Simulation summary

Calculations on the initial uptake of bis(tert-butylimido)bis(dimethylamido)molybdenum after the inhibitor (dimethylamino)trimethylsilane (100 Pa; a layer with a one-molecule gap in each cell wherever it stays) on clean W(110) vs. a-Si3N4, σ(NH2) = 4.3 nm⁻², σ(NH) = 4.3 nm⁻² (precursor at 10 Pa) with transition-state theory on r2SCAN+rVV10 (no better than guessing on published processes) (remark: this method missed its lab check on sticking probabilities; first steps on ideal surfaces, not a film's selectivity; one patch of a glass that a learned potential made; the slab has a lower form; this approach missed its lab check on selectivity; uptake on W(110) may be too high) yield a log10 of the uptake rate on W(110) over that on Si3N4 (150 °C) of 4.6, a log10 of the uptake rate on W(110) over that on Si3N4 (250 °C) of 5.5 and a log10 of the uptake rate on W(110) over that on Si3N4 (350 °C) of 6.0.